Task: estimate the HSE result for LiBaSr3Bi3O12 (R-3m) (remark: doubtful: the cell and its end members may not have kept one structure).
Answer: energy of mixing from LiBa4Bi3O12 and LiSr4Bi3O12 in the Im-3m structure 1.137 meV/atom